Computed values

| formula | space group | functional | remark | ΔHf [eV/atom] |
|---|---|---|---|---|
| CdCaPCl | Pmm2, No. 25 | DFT-PBE | - | -1.0 |
| WMoSe4 (tungsten molybdenum selenide) | Cc, No. 9 | rev-vdW-DF2 | - | -0.6 |
| Zn2Mg2S3Se | P3m1, No. 156 | SevenNet-0 (machine-learned potential) | - | -1.0 |
| Li2BC2 | I4/mmm, No. 139 | DFT-PBE | - | 0.7 |
| GaInSSe | P-6m2, No. 187 | DFT (LDA) | doubtful: it includes the strain energy of another functional's geometry | -0.6 |
| Pb5C4Ge | Imm2, No. 44 | WC | doubtful: it includes the strain energy of another functional's geometry | 1.3 |
| RuMnO4 (ruthenium manganese oxide) | Pmmm, No. 47 | DFT-PBEsol | - | -1.4 |
| CoNi21InSi6 (cobalt nickel indium silicide) | F-43m, No. 216 | DFT-PBE | - | -0.2 |
| CaZrSb2 | R-3m | BLYP | - | -0.9 |
| Ni3Mn3AsP2 | P-62m, No. 189 | PET-OMat-S (machine-learned potential) | not the ground state | -0.4 |
| Li2TaNbO6 (lithium tantalum niobium oxide) | R3, No. 146 | DFT-PBEsol | doubtful: it includes the strain energy of another functional's geometry | -2.7 |
| Ce2LaO3 | P-3m1 | DFT-PBE | - | -2.8 |
| NbAlScLiO6 | Pm, No. 6 | DFT-r2SCAN | doubtful: it includes the strain energy of another functional's geometry | -3.0 |
| rock-salt ZrO | Fm-3m, No. 225 | MACE-MPA-0 (machine-learned potential) | - | -2.4 |
| Ge4SSeTe2 | Pm, No. 6 | DFT (LDA) | doubtful: it includes the strain energy of another functional's geometry | -0.1 |
| Li2CoNiO4 | P-3m1 | DFT-PBEsol | doubtful: it includes the strain energy of another functional's geometry | -1.4 |